DFT results

* bare MgO (100) substrate, surface Mg atom (bonded to 4 O, and to O of the adsorbate; level with the adsorbate-free surface's top heavy atom; one of 3 alike) beside intact adsorbed Mo(CO)6, θ = 0.71 nm⁻²: PBEsol ΔSCF on r2SCAN+rVV10 geometries (remark: its lab check passed, but had no case like this; a bond of the surface opens) Mg 2p3/2 binding energy shift relative to the substrate peak 0.94 eV
* β-Si<sub>3</sub>N<sub>4</sub> (0001) with surface densities of 6.0 nm⁻² for OH and 6.0 nm⁻² for NH, Mg atom (bonded to 10 C, and to O of the surface) of intact adsorbed MgCp2, θ = 0.67 nm⁻²: r2SCAN ΔSCF on r2SCAN+rVV10 geometries (remark: not checked against measurements; the surface is metastable, as it has a lower form) Mg 2p3/2 binding energy shift with respect to the Mg atom bonded to 10 C in MgCp2 vapour -0.25 eV, initial-state part of the Mg 2p3/2 shift (relative to Mg bonded to 10 C in gaseous MgCp2) 0.46 eV, final-state (screening) part of the Mg 2p3/2 shift (relative to Mg bonded to 10 C in gaseous MgCp2) -0.71 eV
* clean Co(0001), Mg atom (bonded to 3 C, and to 3 Co of the surface) of intact adsorbed MgCp2, θ = 1.19 nm⁻²: PBEsol ΔSCF on r2SCAN+rVV10 geometries (remark: not checked against measurements; partly dissociated, with a bond stretched by over 18%; at best metastable, as a reacted form is lower) core-level Mg 2p3/2 binding-energy shift (relative to Mg bonded to 10 C in gaseous MgCp2, after adding the adsorbate-free surface's work function) -1.47 eV